Simulation summary

TaFe2Rh (space group I4/mmm) / DFT-LDA / total magnetic moment per atom 0.9 μB per atom
Fr2K2BrCl3 (space group Pm, No. 6) / DFT (PBEsol) / average volume per atom 38 A^3/atom
B2 RhAl (space group Pm-3m), +1% biaxial strain in the (111) plane / HSE06 hybrid DFT / computed E_g 0.0 eV
SrRuCoAs2 (space group I-4m2, No. 119) / DFT (PBEsol) / average volume per atom 18 A^3/atom